trigonal Co2Ag3Cu intermetallic [P3m1, No. 156], (11-20) surface plane, 5.4 Å film by HSE12s => theoretical bandgap energy 0.00 eV